(100)-oriented Si0.5Ge0.5 with a 2×1 surface whose dimer atoms each carry one F, etch step (*Si)2SiF2 + HF(g) → (*Si)SiF3 + *SiH (HF breaking the Si-Si back bond; once the site has reacted with 1 F2), Si site with initial bond lengths Si–F 1.59 and 1.59 Å, Si–Si 2.33 and 2.34 Å, cleavage of the 2.34 Å bond, 1.22 nm² surface cell; transition-state theory on rev-vdW-DF2//r²SCAN+rVV10 (remark: r2SCAN+rVV10 missed its lab check on barriers; one random arrangement of the alloy); log10 of the rate of passage through the TS in s⁻¹ per free site from the gas-phase reactant at 1 Torr and 25 °C: -14.5; log10 of the rate of passage through the TS in s⁻¹ per free site from the gas-phase reactant at 1 Torr and 250 °C: -7.3; log10 of the rate of passage through the TS in s⁻¹ per free site from the gas-phase reactant at 1 Torr and 600 °C: -3.3; log base 10 of the per-second reaction rate constant of the adsorbed species at 25 °C: -11.7; log base 10 of the per-second reaction rate constant of the adsorbed species at 250 °C: -1.6; log base 10 of the per-second reaction rate constant of the adsorbed species at 600 °C: 3.8
aqueous [Cu(C2H4NO2)(OH)(H2O)2], square pyramidal, doublet, ligand bound by 1 amine N and 1 carboxyl O; ligand, in any protonation state: glycinate; B3LYP-D4/C-PCM with no outer waters; largest harmonic vibrational wave number ν̃: 3844 cm-1
CNH2* → CNH* + H* on the Al-terminated Al3Ti(110) surface; r²SCAN+rVV10//rev-vdW-DF2 (remark: not checked against measurements); ΔEr (each adsorbed species calculated separately): 0.16 eV
the reaction CH2CHC* → CHCHC* + H* on Al-terminated Al3Ta(110); harmonic transition-state theory on r²SCAN+rVV10//rev-vdW-DF2 (remark: the same calculation in rev-vdW-DF2 missed its lab check on barriers); log10 k_fwd (s⁻¹) at 200 °C: 0.8; log10 k_fwd (s⁻¹) at 300 °C: 3.0; log10 k_fwd (s⁻¹) at 400 °C: 4.5; log10 of the reverse rate constant in s⁻¹ at 300 °C, per site at unit coverages: 5.1
Li–Rh pair (neutral atoms, isolated), lowest-lying state found, rV(r)/(Z_1Z_2) in atomic units; scalar-relativistic r²SCAN (remark: not checked against measurements); interatomic screening function at 0.8 Å separation: 0.0244; interatomic screening function at 0.9 Å separation: 0.0165; interatomic screening function at 1 Å separation: 0.0109; interatomic screening function at 1.1 Å separation: 0.00710; interatomic screening function at 1.2 Å separation: 0.00460; interatomic screening function at 1.3 Å separation: 0.00299
AlMe2Cl adsorbed on chlorinated α-Al2O3(0001), with 5.1 terminal Cl and 5.1 bridging OH per nm², coverage 0.73 per nm², intact; r²SCAN+rVV10; shortest adsorbate–surface Cl–Al distance: 2.40 angstrom; shortest adsorbate–surface Al–Cl distance: 2.32 angstrom; smallest H-acceptor separation among surface-donated O-H···Cl hydrogen bonds: 2.15 angstrom; largest change in Al-Cl bond length on adsorption: 0.216 angstrom
S on Se's site in free-standing monolayer MoSSe (Janus 2H); r²SCAN+rVV10 (remark: not checked against measurements); formation energy when neutral (from α-S and solid Se): -0.42 eV
PhEt overlayer on Ru(10-15), 1.35 nm² cell, PhEt: ethylbenzene; RPBE//rev-vdW-DF2 (remark: not checked against measurements; a forced packing, past saturation); ΔE_ads per adsorbate (mean, 4.4 nm^-2, negative = exothermic): 1.74 eV
diamond cubic Si (space group Fd-3m), Ga-Zn pair (Ga_Si–Zn_Si), lowest-energy configuration for each charge state; DD-r²SCAN; relaxation volume in charge state -1 with the Fermi level at the valence band maximum: 7.0 Å^3; relaxation volume at charge -1, Fermi level at the bottom of the conduction band: 9.8 Å^3; strain derivative of the defect formation energy, dE_f/dε, for biaxial tension in the (001) plane, q = -1, EF at the VBM: -55 meV/%; rate of change of the formation energy with uniaxial-stress tensile strain along [110], q = -1, Fermi energy at the valence band edge, lowest value over orientations: -70 meV/%; strain coefficient of the formation energy (tension positive) for uniaxial loading along [110] with free lateral relaxation, most positive over orientations, charge -1, Fermi level at EV: 19 meV/%
aqueous cleavage of the Si-Si bond of Si(OSiH3)3-SiH3 (a cluster model of silicon under its native oxide) by water, +3 explicit H2O, pure H2O, associative, not the lowest path found; ωB97M-V/SMD//B3LYP-D4 (remark: this method missed its lab check); free energy of activation ΔG_act (25 °C, max. rise from reactants or any prior minimum): 116.3 kJ mol⁻¹
amorphous InGaZnO4 of low density (5.24 g/cm³), Zn atom (bonded to 4 O and 1 H; to 4 O without the defect; 1.90 Å from the defect) at an O vacancy holding one H (charge +1; as H on metal; the missing O was bonded to 2 In, 1 Ga and 1 Zn; nearest metals Ga at 1.8 Å, Zn at 2.0 Å, In at 2.5 Å, In at 3.1 Å and In at 3.7 Å); r2SCAN meta-GGA (remark: not checked against measurements; a learned potential made the glass; without the cell's charged background, about 0.2 eV higher per unit of positive charge; with the core hole its sign may differ); initial-state Zn 1s core-level binding energy shift relative to the Zn average in the defect-free film: 0.28 eV; Zn 1s BE shift (initial state only, same atom, defective minus pristine): -0.37 eV
the aqueous cleavage of the Ga-O bond of GaF2(H2O)-OGa(OH)2(H2O) (a cluster model of Ga2O3) by OH⁻, 3 further explicit waters, etchant at 1 mol/L, hydrolysis; PBE0-D3(BJ)/SMD//B3LYP-D4 (remark: this method missed its lab check; the metal has fewer neighbors than in many solids, so may react far more easily than its film; the metal may hold too few waters; ωB97M-V's barriers on metals are below measured ones; forms with a further bridge, which can be much lower, were left out); free energy of activation ΔG_act (25 °C, max. rise from reactants or any prior minimum): 25.6 kJ mol⁻¹; log10(k_Eyring/s⁻¹) per bond at 25 °C with 1 mol/L etchant: 8.3
hydroxylated monoclinic HfO2(-111), with 2.3 terminal OH and 2.3 bridging OH per nm², Si atom (in ClSi; bonded to Cl, and to 2 O of the surface) of reacted SiCl2 (split into ClSi (on Hf and O) and Cl (on Hf)), coverage 0.76 per nm²; HSE06 ΔSCF on r²SCAN+rVV10 geometries (remark: not checked against measurements; other products may be lower); Si 2p3/2 binding energy shift relative to Si bonded to 2 Cl in gas-phase SiCl2: -2.64 eV
Ga on Sn's site in free-standing monolayer SnS (puckered); HSE06 hybrid DFT; charge state with the lowest formation energy at midgap EF: 1 e; highest stable charge state: 1 e; q_min (stable charge states): -1 e
Mo3Si (space group Pm-3n), randomly distributed substitutional Mo on Si sites, 3.1 defects per 100 lattice sites, i.e. 12% of the Si sublattice, static lattice, directionally averaged; LDA + Kubo-Greenwood on PBEsol geometries (remark: not checked against measurements); ρ0: 60.3 μΩ·cm; residual resistivity per unit defect concentration: 19 μΩ cm per % of sites
the reaction Co(acac)3* + H* → Co(acac)2* + Hacac* on Si-terminated CoSi2(111), Hacac: acetylacetone (enol), acac: acetylacetonate; harmonic transition-state theory on r²SCAN+rVV10//rev-vdW-DF2 (remark: the same calculation in rev-vdW-DF2 missed its lab check on barriers; the path may rise further; only an estimate, as no saddle converged); 200 °C forward rate constant per site at unit coverages, log10(k/s⁻¹): 2.2; 300 °C forward rate constant per site at unit coverages, log10(k/s⁻¹): 4.4; 400 °C forward rate constant per site at unit coverages, log10(k/s⁻¹): 5.9; log10 of the reverse rate constant in s⁻¹ at 300 °C, per site at unit coverages: -1.2
Y substituting for Al at the 180° domain wall on (11-20) in wurtzite AlN, a-plane (armchair) inversion domain boundary, q = 0, one defect in every 107 Å² of boundary, no bowing during motion; PBEsol on r²SCAN+rVV10 geometries (remark: not checked against measurements); domain-wall step barrier through the defect, easier direction: 1.677 eV; activation energy for the domain wall to step through the defect (harder direction): 1.677 eV; largest overall uphill energy for the domain wall to get past the defect, easier of the two directions: 1.965 eV; overall migration barrier of the domain wall past the defect in the harder direction: 1.966 eV; ΔE‡ for motion of the undefected domain wall, same area of wall: 1.873 eV
sphalerite ZnSe, Zn-site Cr; r²SCAN with HSE06 band edges (remark: such peaks were too low in GaN; this method missed its lab check on levels); emission peak energy for radiative electron capture in charge state +1: 1.31 eV
ferroelectric Pca2_1 ZrO2(111) film sandwiched between Mo-terminated MoN(0001) electrodes under short-circuit conditions, monodomain ferroelectric 6 cation layers thick, NiAs-phase MoN strained to be commensurate with it, sharp interfaces, zero of polarization at cubic fluorite; r²SCAN+rVV10 (remark: the same calculation in HSE06 missed its lab check; the film became distorted at an interface); φBn at the interface where P points from the electrode into the film: 1.26 eV; electron barrier Φe at the interface with positive bound polarization charge: 1.05 eV; hole SBH at the interface on the tail side of the polarization vector: 3.13 eV; hole barrier height for polarization directed toward the interface: 3.34 eV
Cl substituting for Sc at the coincidence interface of Al3Sc(111) with N-terminated TiN(111), solute coverage 1 atom per 0.87 nm², 1:4 coincidence cell, 0° rotation, TiN strained -3.4% and -3.4%; r2SCAN meta-GGA (remark: not checked against measurements; an idealized interface, with no sites tried inside the TiN; the conductor would break within itself first); free-surface segregation energy from a substitutional site in bulk Al3Sc (negative if bound), solute on the Al3Sc fracture surface: -3.27 eV
wet-etch step in which aqueous OH⁻ breaks the Ga-As bond of the GaAs cluster model Ga(OH)2(H2O)-AsH2, hydrolysis in 1 M etchant with 3 extra explicit solvent waters; DLPNO-CCSD(T)/CBS//B3LYP-D4 plus ωB97M-V/SMD solvation (remark: this method missed its lab check; the change with temperature is unreliable; the metal has fewer neighbors than in many solids, so may react far more easily than its film; the metal may hold too few waters; ωB97M-V's barriers on metals are below measured ones); log10(k_Eyring/s⁻¹) per bond at 80 °C with 1 mol/L etchant: -0.2
TaC/GaN/TaC stack in short circuit ((0001)-oriented wurtzite film, Ta-terminated (111) electrodes), 8 cation planes across the film, misfit taken up by straining the rock-salt TaC, single-domain configuration; RPBE on r²SCAN+rVV10 geometries (remark: the same calculation in r2SCAN+rVV10 missed its lab check; an interface reacted; a band edge is near the Fermi level in r2SCAN+rVV10, so carriers may spill into the film; includes any change in the interface's bonding); ΔΦB for electrons (P away from electrode − P toward electrode): 0.34 eV
ordered Hf0.5Zr0.5O2 (space group Pc), Hf-site W, total spin moment of 1 μB in the -3 charge state and 0 μB in the -4 charge state; r2SCAN meta-GGA (remark: a lower electronic state was found; one charge would lose its carrier to a band; the host also self-traps holes; such energies were too low in their lab check); vertical luminescence energy for valence-band hole capture, initial defect charge -4: 3.46 eV
gas-phase reaction Sn(NMe2)3(OiPr) → Sn(NMe2)2(OiPr) + NMe2; a collision-limit estimate on PBE0-D3(BJ) (remark: not checked against measurements); log10 of an upper bound on the high-pressure rate constant in s⁻¹ at 200 °C: -3.6; log10 of an upper bound on the high-pressure rate constant in s⁻¹ at 300 °C: 0.6; log10 of an upper bound on the high-pressure rate constant in s⁻¹ at 400 °C: 3.5